Computed values

PtMgO3 (R-3)
functional: G₀W₀@r²SCAN, before the exciton
calculated G₀W₀ quasiparticle gap (excitonic effects neglected): 4.03 eV